Compound  Case  Functional  Remark  Frequency of the soft mode polarized along a [cm-1]  Soft-mode frequency (E ∥ b) [cm-1]  Soft-mode frequency along the c axis [cm-1]  a-axis soft-mode contribution normalized to the a-axis ionic dielectric constant  Ratio of the soft-mode dielectric strength to the ionic permittivity along b  Soft-mode fraction of the ionic dielectric constant along c
8-formula-unit SrTiO3 perovskite supercell with 1 Nd substituted for Sr and 1 Al for Ti  single quasirandom supercell with P1 symmetry at zero stress, pseudocubic axes a, b, c from shortest to longest  DFT-PBEsol  the same calculation in r2SCAN+rVV10 missed its lab check; the cell is polar, so this may be a frozen ferroelectric's response; omits the quantum motion that keeps real SrTiO3 non-polar  68  62  62  0.73  0.10  0.14
TiO2 in the rutile structure with Ti partially replaced by Ga and P (1 and 1, respectively, in 16 formula units)  lowest in energy of the arrangements tried, relaxed to σ_ij = 0, P1 space group, indexed on the ideal rutile cell with a ≤ b  DFT (LDA)  the same calculation in r2SCAN+rVV10 missed its lab check; the rutile cell can't hold a distortion that may lower it; the cell is polar, so this may be a frozen ferroelectric's response; undoped rutile TiO2 comes out much too soft  76  79  76  0.19  0.20  0.21
perovskite BaTiO3 with 1 Na for Ba and 1 Nb for Ti in 8 formula units  one quasi-random cell, stress-free, space group R3m, pseudocubic axes a ≤ b ≤ c  DFT (LDA)  the same calculation in r2SCAN+rVV10 missed its lab check; the cell is polar, so this may be a frozen ferroelectric's response  87  87  87  0.11  0.11  0.11
perovskite BaZrO3:Sc,Nb (1 Sc_Zr + 1 Nb_Zr per 8 f.u.)  most favorable arrangement found, cell and ions relaxed, space group C2/m, referred to pseudo-cubic axes a ≤ b ≤ c  r2SCAN+rVV10  this method missed its lab check; its symmetry isn't settled  99  99  115  0.26  0.26  0.47
anatase-type TiO2 with Ti-site co-doping by 1 Gd and 1 Ta per 16 formula units  most stable of the configurations tested, unstressed, P1 space group, axes in the ideal anatase setting with a ≤ b  r2SCAN+rVV10  this method missed its lab check; the cell is polar, so this may be a frozen ferroelectric's response  250  236  311  0.44  0.20  0.20
defective BaTiO3 in the perovskite structure with 1 O vacancy and 2 Ti-site In per 8 f.u.  most favorable arrangement found, cell and ions relaxed, space group P1, referred to pseudo-cubic axes a ≤ b ≤ c  DFT-PBEsol  the same calculation in r2SCAN+rVV10 missed its lab check; the cell is polar, so this may be a frozen ferroelectric's response  146  147  98  0.12  0.10  0.10
SrZrO3 (perovskite, 8 f.u.) with Al-for-Zr substitution (×1) and interstitial H (×1)  most favorable arrangement found, cell and ions relaxed, space group P1, referred to pseudo-cubic axes a ≤ b ≤ c  r2SCAN+rVV10  this method missed its lab check; the cell is polar, so this may be a frozen ferroelectric's response  66  72  72  0.10  0.15  0.10
defective BaZrO3 in the perovskite structure with 1 O vacancy and 1 Zr-site Ca per 8 f.u.  cell relaxed to zero stress, most favorable configuration found, in space group Pm, pseudocubic coordinate system with a ≤ b ≤ c  DFT-PBEsol  the same calculation in r2SCAN+rVV10 missed its lab check; the cell is polar, so this may be a frozen ferroelectric's response  95  108  131  0.18  0.12  0.21
K/Ta co-doped perovskite CaTiO3 (1 K_Ca + 1 Ta_Ti per 8 f.u.)  single quasirandom supercell with P1 symmetry at zero stress, pseudocubic axes a, b, c from shortest to longest  r2SCAN+rVV10  this method missed its lab check; the perovskite cell's tilts and polarity may come from its cation order; the cell is polar, so this may be a frozen ferroelectric's response  73  73  195  0.13  0.46  0.11
Y-doped, O-deficient anatase TiO2 (2 Y_Ti + 1 V_O in 24 f.u.)  lowest-energy config. found, stress = 0, SG Pm, ideal anatase axes a ≤ b  DFT (LDA)  the same calculation in r2SCAN+rVV10 missed its lab check  247  32  300  0.35  0.72  0.23
Ruddlesden-Popper phase Sr4Ti3O10 with 2 La-for-Sr and 2 Sc-for-Ti substitutions per 2 formula units  lowest-energy configuration located, stress-free cell, space-group symmetry P1, ideal RP axes chosen with a ≤ b  DFT (LDA)  the same calculation in r2SCAN+rVV10 missed its lab check; the Ruddlesden-Popper cell can't hold tilts that may lower it  110  110  197  0.12  0.11  0.17
TiO2 in the rutile structure with Ti partially replaced by La and Sb (1 and 1, respectively, in 16 formula units)  lowest in energy of the arrangements tried, relaxed to σ_ij = 0, P1 space group, indexed on the ideal rutile cell with a ≤ b  r2SCAN+rVV10  this method missed its lab check; the rutile cell is partly reconstructed; the rutile cell can't hold a distortion that may lower it; the cell is polar, so this may be a frozen ferroelectric's response; undoped rutile TiO2 comes out much too soft  70  70  40  0.12  0.13  0.20
anatase TiO2 with 4 Ti replaced by P and 1 Ti vacancy per 12 f.u.  most stable of the configurations tested, unstressed, P1 space group, axes in the ideal anatase setting with a ≤ b  r2SCAN+rVV10  this method missed its lab check; the anatase cell is partly reconstructed  344  326  344  0.08  0.12  0.11
rock-salt MgO:Ga with 4 Ga substituting for Mg and 2 Mg vacancies, 16 formula units  most favorable arrangement found, cell and ions relaxed, space group C2/m, referred to pseudo-cubic axes a ≤ b ≤ c  DFT-PBEsol  the same calculation in r2SCAN+rVV10 missed its lab check  188  206  128  0.11  0.10  0.25
8-formula-unit BaZrO3 perovskite supercell with 1 Nb substituted for Zr and 1 N for O  most favorable arrangement found, cell and ions relaxed, space group P4, referred to pseudo-cubic axes a ≤ b ≤ c  r2SCAN+rVV10  this method missed its lab check  112  112  117  0.44  0.44  0.46
TiO2 in the rutile structure with Ti partially replaced by Zn and Sb (2 and 4, respectively, in 12 formula units)  lowest arrangement found, stress-free, space group Cmmm, the ideal rutile cell's axes a ≤ b  DFT-PBEsol  the same calculation in r2SCAN+rVV10 missed its lab check; undoped rutile TiO2 comes out much too soft  211  211  143  0.16  0.16  0.44
8-formula-unit SrZrO3 perovskite supercell with 1 La substituted for Sr and 1 N for O  cell relaxed to zero stress, most favorable configuration found, in space group Pm, pseudocubic coordinate system with a ≤ b ≤ c  r2SCAN+rVV10  this method missed its lab check; the cell is polar, so this may be a frozen ferroelectric's response  150  154  117  0.14  0.13  0.23
(001) superlattice composed of the perovskites SrTiO3 and SrHfO3  (3,1) stacking, σ = 0, Pc, pseudocubic setting, a ≤ b  DFT-PBEsol  the same calculation in r2SCAN+rVV10 missed its lab check; functionals disagree on how polar it is; the cell is polar, so this may be a frozen ferroelectric's response; its symmetry isn't settled; omits the quantum motion that keeps real SrTiO3 non-polar  26  26  140  0.32  0.32  0.10
perovskite SrTiO3 with 1 In for Ti and 1 Nb for Ti in 8 formula units  lowest arrangement found, stress-free, space group P1, pseudocubic axes a ≤ b ≤ c  DFT-PBEsol  the same calculation in r2SCAN+rVV10 missed its lab check; the cell is polar, so this may be a frozen ferroelectric's response; omits the quantum motion that keeps real SrTiO3 non-polar  41  84  125  0.12  0.19  0.12
rock-salt MgO with 2 Ti for Mg and 2 Mg vacancies in 16 formula units  lowest arrangement found, stress-free, space group C2/m, pseudocubic axes a ≤ b ≤ c  DFT-PBEsol  the same calculation in r2SCAN+rVV10 missed its lab check  243  200  213  0.46  0.19  0.12
SrZrO3 perovskite containing 1 strontium vacancy and 1 oxygen vacancy per 8 formula units  cell relaxed to zero stress, most favorable configuration found, in space group Pm, pseudocubic coordinate system with a ≤ b ≤ c  DFT-PBEsol  the same calculation in r2SCAN+rVV10 missed its lab check; the cell is polar, so this may be a frozen ferroelectric's response  86  226  207  0.11  0.18  0.23
perovskite PbTiO3 with 1 Zr for Ti in 8 formula units  stress-free, space group P4mm, pseudocubic axes a ≤ b ≤ c  r2SCAN+rVV10  this method missed its lab check; functionals give different forms of the perovskite cell; the cell is polar, so this may be a frozen ferroelectric's response  82  82  152  0.61  0.61  0.47
8-formula-unit BaZrO3 perovskite supercell with 1 Zn substituted for Zr and 2 La for Ba  most favorable arrangement found, cell and ions relaxed, space group P1, referred to pseudo-cubic axes a ≤ b ≤ c  DFT-PBEsol  the same calculation in r2SCAN+rVV10 missed its lab check; the cell is polar, so this may be a frozen ferroelectric's response  196  135  110  0.15  0.11  0.11
perovskite BaZrO3:Sc,Ta (1 Sc_Zr + 1 Ta_Zr per 8 f.u.)  most favorable arrangement found, cell and ions relaxed, space group P4/mmm, referred to pseudo-cubic axes a ≤ b ≤ c  r2SCAN+rVV10  this method missed its lab check; its symmetry isn't settled  113  113  116  0.39  0.39  0.45